CaZn₂Sn₂ (space group P4/nmm, No. 129) by r²SCAN => principal component of the electric field gradient at the calcium site 0.95 ×10²¹ V/m², electric field gradient asymmetry η at the calcium nucleus 0.00, abs(CQ) for Ca 0.937 MHz, highest-frequency Ca NQR line 0.201 MHz
HgSnSe (space group P3m1, No. 156) by r2SCAN+rVV10 => principal component of the electric field gradient at the tin site -4.75 ×10²¹ V/m², electric field gradient asymmetry η at the tin nucleus 0.00, principal component of the electric field gradient at the selenium site -7.86 ×10²¹ V/m², electric field gradient asymmetry η at the selenium nucleus 0.00
KAg2RhF6 (space group R-3) by r²SCAN => principal component of the electric field gradient at the potassium site 1.64 ×10²¹ V/m², electric field gradient asymmetry η at the potassium nucleus 0.00, abs(CQ) for K 2.39 MHz, highest-frequency K NQR line 1.19 MHz, principal component of the electric field gradient at the silver site 6.48 ×10²¹ V/m², electric field gradient asymmetry η at the silver nucleus 0.00
Ti₃CrGa₂C₂ (space group P3m1, No. 156) by r²SCAN => principal component of the electric field gradient at the chromium site 1.10 ×10²¹ V/m², electric field gradient asymmetry η at the chromium nucleus 0.98, abs(CQ) for Cr 3.99 MHz, highest-frequency Cr NQR line 2.30 MHz
RaCd2Sb2 (space group P-3m1) by r2SCAN+rVV10 => principal component of the electric field gradient at the radium site -3.53 ×10²¹ V/m², electric field gradient asymmetry η at the radium nucleus 0.00, principal component of the electric field gradient at the cadmium site 1.62 ×10²¹ V/m², electric field gradient asymmetry η at the cadmium nucleus 0.00, principal component of the electric field gradient at the antimony site -5.17 ×10²¹ V/m², electric field gradient asymmetry η at the antimony nucleus 0.00
CsYVBr6 (space group P312) by r2SCAN+U+rVV10 => principal component of the electric field gradient at the vanadium site -0.171 ×10²¹ V/m², electric field gradient asymmetry η at the vanadium nucleus 0.00, abs(CQ) for V 0.215 MHz, highest-frequency V NQR line 0.046 MHz, principal component of the electric field gradient at the bromine site -11.7 ×10²¹ V/m², electric field gradient asymmetry η at the bromine nucleus 0.48
BaAuGeTe₃ (space group P2₁/m, No. 11) by r2SCAN+rVV10 => principal component of the electric field gradient at the barium site -3.73 ×10²¹ V/m², electric field gradient asymmetry η at the barium nucleus 0.55, abs(CQ) for Ba 21.3 MHz, highest-frequency Ba NQR line 11.2 MHz, principal component of the electric field gradient at the germanium site -4.13 ×10²¹ V/m², electric field gradient asymmetry η at the germanium nucleus 0.20
Mg₃₀CoFeO₃₂ (space group P4/mmm, No. 123) by r2SCAN+U => principal component of the electric field gradient at the cobalt site 10.7 ×10²¹ V/m², electric field gradient asymmetry η at the cobalt nucleus 0.01, abs(CQ) for Co 109 MHz, highest-frequency Co NQR line 23.3 MHz, principal component of the electric field gradient at the iron site 19.8 ×10²¹ V/m², electric field gradient asymmetry η at the iron nucleus 0.08
MnAu4Bi (space group P4/mmm) by r²SCAN => principal component of the electric field gradient at the manganese site -0.84 ×10²¹ V/m², electric field gradient asymmetry η at the manganese nucleus 0.00, abs(CQ) for Mn 6.70 MHz, highest-frequency Mn NQR line 2.01 MHz, principal component of the electric field gradient at the bismuth site 14.3 ×10²¹ V/m², electric field gradient asymmetry η at the bismuth nucleus 0.00
Cu(O₂)(SeO₃) (space group P2₁2₁2₁, No. 19) by r²SCAN => principal component of the electric field gradient at the copper site -8.78 ×10²¹ V/m², electric field gradient asymmetry η at the copper nucleus 0.69, abs(CQ) for Cu 46.7 MHz, highest-frequency Cu NQR line 25.1 MHz, principal component of the electric field gradient at the selenium site -33.9 ×10²¹ V/m², electric field gradient asymmetry η at the selenium nucleus 0.02
C6H5Cl2N (space group P21/c) by r2SCAN+rVV10 => principal component of the electric field gradient at the nitrogen site -8.60 ×10²¹ V/m², electric field gradient asymmetry η at the nitrogen nucleus 0.27, abs(CQ) for N 4.25 MHz, highest-frequency N NQR line 3.47 MHz
Y3Ag2Si3 (space group Cmcm) by r²SCAN => principal component of the electric field gradient at the silver site -3.33 ×10²¹ V/m², electric field gradient asymmetry η at the silver nucleus 0.17
Y2Au7Al12 (space group P-3) by r²SCAN => principal component of the electric field gradient at the yttrium site -4.97 ×10²¹ V/m², electric field gradient asymmetry η at the yttrium nucleus 0.00
Hf₁₂InAl₃ (space group P4/mmm, No. 123) by r²SCAN => principal component of the electric field gradient at the indium site 1.71 ×10²¹ V/m², electric field gradient asymmetry η at the indium nucleus 0.00, abs(CQ) for In 31.9 MHz, highest-frequency In NQR line 5.32 MHz
Ni₅Ga₂Al (space group I4/mmm, No. 139) by r²SCAN => principal component of the electric field gradient at the gallium site -3.42 ×10²¹ V/m², electric field gradient asymmetry η at the gallium nucleus 0.00, abs(CQ) for Ga 14.2 MHz, highest-frequency Ga NQR line 7.08 MHz, principal component of the electric field gradient at the aluminum site 0.21 ×10²¹ V/m², electric field gradient asymmetry η at the aluminum nucleus 0.00
La6As3P2Se (space group C2/m) by r2SCAN+rVV10 => principal component of the electric field gradient at the phosphorus site -0.25 ×10²¹ V/m², electric field gradient asymmetry η at the phosphorus nucleus 0.72, principal component of the electric field gradient at the selenium site 0.95 ×10²¹ V/m², electric field gradient asymmetry η at the selenium nucleus 0.97